Calculated properties

* rock salt ZnO with Na on 4.17% of the cation sites and In on 4.17% of the cation sites, stress-free, one quasi-random Zn44Na2In2O48 cell: r2SCAN+rVV10 mean Bader charge of Zn 1.33 e, mean Bader charge of In 1.92 e, mean Bader charge of Na 0.85 e, mean Bader charge of O -1.34 e
* antipolar orthorhombic (Pbca) ZrO2 with La on 6.25% of the cation sites and W on 3.12% of the cation sites, stress-free, one quasi-random Zr29La2WO64 cell: HSE06 on r2SCAN+rVV10 geometries (remark: not checked against measurements) highest filled level relative to the polar Pca21 phase's (aligned at the anions) -0.06 eV, lowest empty level relative to the polar Pca21 phase's (aligned at the anions) -0.08 eV
* heavily Te-doped GaAlAs2 (P-4m2) with 3.12% substitution on the As sublattice (6.8×10²⁰ cm⁻³), ordered alloy, periodic array of neutral dopants, at the undoped r2SCAN lattice, site symmetry mm2: DFT-r2SCAN (remark: not checked against measurements) mean nearest-neighbor distance of Te 2.683 Å, shortest nearest-neighbor distance of Te 2.666 Å, longest nearest-neighbor distance of Te 2.699 Å, displacement of Te from the lattice site 0.01 Å, mean nearest-neighbor distance of the replaced atom in the undoped host 2.457 Å
* a-InGaO (In:Ga = 1:1), Ga atom (bonded to 5 O; 2.69 Å from the defect) at interstitial H (charge +1; as a hydroxyl; nearest metals In at 2.5 Å, Ga at 2.7 Å, In at 2.7 Å, In at 2.8 Å and Ga at 2.9 Å): DFT-r2SCAN (remark: not checked against measurements; a learned potential made the glass; without the cell's charged background, about 0.2 eV higher per unit of positive charge; with the core hole its sign may differ) initial-state Ga 1s binding-energy shift (relative to its element's mean in the defect-free film) 0.18 eV, initial-state Ga 1s binding-energy shift (relative to the same atom without the defect) 0.31 eV
* CH3OH* dissociation into CH3* and OH* on O-precovered Ru(10-15) (8.9 O/nm²), cell cross-section 1.35 nm^2: r2SCAN+rVV10//rev-vdW-DF2 (remark: not checked against measurements; the layer rearranges into a higher form than its reference, and a lower one may exist; the search may have missed a lower arrangement of the layer) reaction energy (each species adsorbed separately) -0.04 eV
* clean Nb(110), ordered monolayer of the carboxylic acid C9H18O2 (R-COOH → RCOO* + ½ H2, R = octyl), 3.72 molecules/nm², 2 per cell: BEEF-vdW on rev-vdW-DF2 geometries (remark: not checked against measurements; a carboxylate has bent over, and binds through its carbon too) reaction energy per molecule (from the uncoated surface and the gas, negative if favourable) -3.19 eV
* zinc-blende GaAs in F-43m, Ta on Ga's site, charge +2, no free-carrier scattering, 1e20 defects/cm³: HSE06 (partly with r2SCAN force constants) + T-matrix and Boltzmann transport (remark: the same calculation in r2SCAN missed its lab check on dopants that give free carriers; the defect's scattering is probably a little low; from a small supercell, whose images affect the defect strongly) reduction of the lattice thermal conductivity at 300 K 55 %, added thermal resistivity at 300 K 26 m K/kW
* SiH3Cl/NiSi(111) (Ni/Si termination, acac precoverage 1.9 × 10¹⁴ cm⁻²), 1.54 nm² cell, acac: acetylacetonate: optB88-vdW//rev-vdW-DF2 (remark: the same calculation in rev-vdW-DF2 missed its lab check on clean surfaces; the clean surface's cell may differ in width) change in adsorption energy from the clean surface (positive if weaker) -0.15 eV